DFT results

C10H9FN2O4 (space group No. 2) was studied in r²SCAN+rVV10, where its n(N 2p) per atom summed over filled states equals 2.5, its occupied N 2p band center relative to the valence band maximum equals -6.44 eV, its n(F 2p) per atom summed over filled states equals 5.2 and its occupied F 2p band center relative to the valence band maximum equals -6.19 eV.
FeCoB2 (space group P21/m) was studied in r2SCAN, where its volume dependence of the magnetic moment, ∂ln m/∂ln V equals 2.42 and its inverse volume compressibility equals 269 GPa.
ZnC4N2S4O8F12 (space group No. 14) was studied in r²SCAN+rVV10, where its density of states effective mass for electrons equals 8.8 m_0, its effective density of states in the conduction band at room temperature equals 6.6e+20 cm^-3, its energy separation between the two lowest conduction bands equals 0.00 eV, its hole effective mass equals 21 m_0, its DOS effective mass m*_DOS (holes) equals 13 m_0 and its effective density of states in the valence band at room temperature equals 1.1e+21 cm^-3.
Ca2CuAu3Ge4 (space group No. 115) was studied in r2SCAN, where its principal EFG component Vzz at the Ca site equals 1.15 ×10²¹ V/m², its EFG asymmetry (Ca) equals 0.07, its Ca NQCC (absolute value) equals 1.13 MHz, its Ca NQR frequency ν_NQR (highest line) equals 0.242 MHz, its principal EFG component Vzz at the Cu site equals -0.40 ×10²¹ V/m² and its EFG asymmetry (Cu) equals 0.00.
PtSe2 (space group No. 63) was studied in r2SCAN, where its ⟨V_Bader⟩(Pt) equals 18.7 Å3 and its ⟨V_Bader⟩(Se) equals 21.0 Å3.
In (space group Fmmm) was studied in r2SCAN, where its distance between nearest indium atoms equals 3.05 angstrom.
Within r2SCAN, Ca2Pt4CuSn3 (space group No. 115) is found to have an unscreened plasma frequency of 3.99 eV, a root-mean-square Fermi velocity of 4.94 ×10⁵ m/s, a product of resistivity and mean free path of 16.9 ×10⁻¹⁶ Ω m², an ωp,min of 3.44 eV, a maximum plasma energy ħω_p of 4.24 eV and a resistivity–mean free path product along the best axis of 14.4 ×10⁻¹⁶ Ω m².
Ba3MnO5 (space group No. 140) was studied in r²SCAN+U, where its energy offset ΔE to the next same-spin valence band equals 0.15 eV.